Calculated properties

1. HgZn₂O₃ (Pc, #7): r2SCAN+rVV10 atomic volume 13.1 A^3/atom
2. C₅H₄ (P1, #1): r2SCAN+rVV10 atomic volume 8.2 A^3/atom
3. Bi₂Pa₂NpHfO₁₂ (C2/m, #12): r²SCAN atomic volume 13.2 A^3/atom
4. Na₅Cd₂InZr₂O₁₀ (C2/m, #12): HSE06 atomic volume 12.7 A^3/atom
5. LuMn₂Al₄ (I4/mmm, #139): r²SCAN atomic volume 16.2 A^3/atom
6. ilmenite CdSnO₃ (R-3, #148): r²SCAN atomic volume 13.0 A^3/atom
7. CoPdSe2 (P42/mmc): GGA-PBEsol atomic volume 20.0 A^3/atom
8. W₂Au₃P₅ (Pmn2₁, #31): r2SCAN+rVV10 atomic volume 16.0 A^3/atom
9. Li2Ti2VN5 (C2): r²SCAN atomic volume 9.2 A^3/atom
10. MnAlZrO₅ (P2₁/c, #14): r2SCAN+U atomic volume 10.2 A^3/atom
11. Au₂Se (Pn-3m, #224): r2SCAN+rVV10 atomic volume 27.8 A^3/atom
12. SiAs₂Se₅ (P-1, #2): r2SCAN+rVV10 atomic volume 26.8 A^3/atom
13. Sr₂YF₇ (P-1, #2): r²SCAN atomic volume 14.4 A^3/atom
14. LaHf₄Mo₂ (Pm, #6): r²SCAN atomic volume 22.6 A^3/atom
15. Li2B3O4N (Pm): r²SCAN atomic volume 6.8 A^3/atom
16. Fe3TaSe5 (P21/m): r2SCAN+rVV10 atomic volume 21.3 A^3/atom
17. MnCoGe₂ (P6₃/mmc, #194): r²SCAN atomic volume 13.8 A^3/atom
18. WCu3 (P-1): r²SCAN atomic volume 12.7 A^3/atom
19. Zn5Te3Se2 (C2): r2SCAN+rVV10 atomic volume 25.7 A^3/atom
20. CuZr2O5 (P21): r²SCAN atomic volume 11.5 A^3/atom
21. CoPdZrO₆ (Pca2₁, #29): r2SCAN+U atomic volume 10.1 A^3/atom
22. Mo₃Ge₂ (P-1, #2): r²SCAN atomic volume 15.1 A^3/atom
23. Ni₂Co₂SeS₇ (Pm, #6): r²SCAN atomic volume 15.4 A^3/atom
24. NaGaSn (F-43m): r2SCAN+rVV10 atomic volume 23.7 A^3/atom
25. CuOs₂O₆ (Immm, #71): r2SCAN+U atomic volume 11.1 A^3/atom
26. TiIn (P4/mmm, #123): r²SCAN atomic volume 19.4 A^3/atom
27. ScPdAs (Pnma, #62): r2SCAN+rVV10 atomic volume 16.9 A^3/atom
28. MgScN (P4/nmm, #129): r²SCAN atomic volume 15.0 A^3/atom
29. L10 FePd: OFR2 atomic volume 13.4 A^3/atom
30. Mg3IrO6 (P21/c): r²SCAN atomic volume 10.1 A^3/atom
31. GaTi₂TaO₈ (Pc, #7): r2SCANh atomic volume 10.3 A^3/atom
32. (ClF₆)(BF₄) (P4/n, #85): r²SCAN atomic volume 12.4 A^3/atom